{"compound": "MgF2(110) [P42/mnm] deposited on InSb(110) [F-43m]", "method": "r2SCAN+rVV10", "work of separation [J/m²]": 0.56, "shortest distance across [Å]": 2.39, "interface dipole [eV]": 0.33}
{"compound": "Mg(0001) on top of NbB(111) (CrB structure)", "method": "r2SCAN+rVV10", "work of separation [J/m²]": 2.45, "work of adhesion (at most twice the metal's surface energy) [J/m²]": 1.33, "contact angle [degrees]": 0, "spacing [Å]": 1.97}
{"compound": "P43212 ZnP2(001) on R-3m NaHoS2(10-14)", "method": "r2SCAN+rVV10", "work of separation [J/m²]": 0.51, "shortest distance across [Å]": 2.42, "interface dipole [eV]": 0.72}
{"compound": "FeSe2(101) [Pnnm] deposited on ZnGa2Te4(100) [I-4]", "method": "r2SCAN+rVV10", "work of separation [J/m²]": 0.42, "shortest distance across [Å]": 2.58, "interface dipole [eV]": 0.37}
{"compound": "Cu(111) on top of NaCl(110) (rock salt structure)", "method": "r2SCAN+rVV10", "remark": "this method failed a lab check: a work of adhesion's change between two substrates", "work of separation [J/m²]": 0.53, "work of adhesion (at most twice the metal's surface energy) [J/m²]": 0.53, "contact angle [degrees]": 136}
{"compound": "CoPt(100) [P4/mmm] deposited on ZrO2(110) [Fm-3m]", "method": "r2SCAN+rVV10", "remark": "this method failed a lab check: work of separation", "work of separation [J/m²]": 2.26}
{"compound": "CdTe(110) [F-43m] deposited on Pr2O2S(01-11) [P-3m1]", "method": "r2SCAN+rVV10", "work of separation [J/m²]": 0.36, "shortest distance across [Å]": 2.27, "interface dipole [eV]": 0.88}
{"compound": "LaZn(110) [Pm-3m] deposited on BaB2O4(11-20) [R3c]", "method": "r2SCAN+rVV10", "remark": "this method failed a lab check: work of separation", "work of separation [J/m²]": 0.91}
{"compound": "P6/mmm TaB2(10-11) on P21/c SrBiO3(10-1)", "method": "r2SCAN+rVV10", "remark": "this method failed a lab check: work of separation", "work of separation [J/m²]": 2.90}
{"compound": "OsAl2(001) [I4/mmm] deposited on ZnS(110) [F-43m]", "method": "r2SCAN+rVV10", "work of separation [J/m²]": 1.22, "shortest distance across [Å]": 2.29, "interface dipole [eV]": -1.46}
{"compound": "NbSb2(10-1) [C2/m] deposited on La2SiO5(10-1) [P21/c]", "method": "r2SCAN+rVV10", "remark": "this method failed a lab check: work of separation", "work of separation [J/m²]": 0.44}
{"compound": "Pb2ZrTiO6(110) [I4mm] [perovskite (100)] deposited on LiF(100) [Fm-3m]", "method": "r2SCAN+rVV10", "work of separation [J/m²]": 1.21, "shortest distance across [Å]": 2.11}
{"compound": "LaYO3(001) [Pnma] deposited on Rb2Te(110) [Fm-3m]", "method": "r2SCAN+rVV10", "work of separation [J/m²]": 0.73, "shortest distance across [Å]": 2.64, "interface dipole [eV]": 0.61}
{"compound": "Pnma Ni2Si(001) on I-42d CuBSe2(110)", "method": "r2SCAN+rVV10", "remark": "this method failed a lab check: work of separation", "work of separation [J/m²]": 1.55}
{"compound": "RuAl(110) on top of TaC(110) (rock salt structure)", "method": "r2SCAN+rVV10", "work of separation [J/m²]": 4.22, "work of adhesion (at most twice the metal's surface energy) [J/m²]": 4.22, "contact angle [degrees]": 56, "spacing [Å]": 1.89}
{"compound": "Sb2Se3(101) [Pnma] deposited on LaOCl(001) [P4/nmm]", "method": "r2SCAN+rVV10", "work of separation [J/m²]": 0.24, "shortest distance across [Å]": 3.25, "interface dipole [eV]": -0.36}
{"compound": "CuInSe2(101) [I-42d] deposited on CuGaSe2(101) [I-42d], fit 2", "method": "r2SCAN+rVV10", "work of separation [J/m²]": 1.23, "shortest distance across [Å]": 2.39, "interface dipole [eV]": 0.09}
{"compound": "TmN(100) [Fm-3m] deposited on Ag2BaGeS4(001) [I-42m]", "method": "r2SCAN+rVV10", "work of separation [J/m²]": 0.77, "shortest distance across [Å]": 2.26, "interface dipole [eV]": -0.73}
{"compound": "Ni3P(110) [I-4] deposited on GaP(110) [F-43m]", "method": "r2SCAN+rVV10", "remark": "this method failed a lab check: work of separation", "work of separation [J/m²]": 1.52}
{"compound": "Ar(111) [Fm-3m] deposited on Ta2O5(100) [C2/c]", "method": "r2SCAN+rVV10", "work of separation [J/m²]": 0.15, "shortest distance across [Å]": 3.30, "interface dipole [eV]": -0.08}
{"compound": "LaCuOS(101) [P4/nmm] deposited on Y2SiO5(11-1) [C2/c]", "method": "r2SCAN+rVV10", "work of separation [J/m²]": 1.30, "shortest distance across [Å]": 2.16, "interface dipole [eV]": -0.38}
{"compound": "PtIn2(110) [Fm-3m] deposited on LaTe(100) [Fm-3m]", "method": "r2SCAN+rVV10", "work of separation [J/m²]": 1.32, "shortest distance across [Å]": 2.89, "contact potential [eV]": 1.67}
{"compound": "BaAg2(011) [Imma] deposited on CdS(110) [F-43m]", "method": "r2SCAN+rVV10", "remark": "this method failed a lab check: work of separation", "work of separation [J/m²]": 1.10}
{"compound": "Fm-3m Co2MnSi(111) on P-3m1 Er2O2Se(0001)", "method": "r2SCAN+rVV10", "remark": "this method failed a lab check: work of separation", "work of separation [J/m²]": 2.49}